{"formula": "ScIn2N3", "sg": "Cmc21", "xc": "r²SCAN", "remark": "doubtful", "directional harmonic mean hole mass ⟨1/m_h*⟩⁻¹ [m₀]": 3.425}
{"formula": "cubic KRb2Bi", "sg": "#216", "xc": "r²SCAN", "remark": "doubtful", "directional harmonic mean hole mass ⟨1/m_h*⟩⁻¹ [m₀]": 0.919}